DFT results

PBEsol gives randomly distributed substitutional Ar on Mo sites in Mo in Im3̄m, #229 (6.0 defects per 100 lattice sites) a minimum interatomic distance r_min for Ar-Ar pairs of 2.56 Å, a minimum interatomic distance r_min for Ar-Mo pairs of 2.41 Å and a minimum interatomic distance r_min for Mo-Mo pairs of 2.40 Å.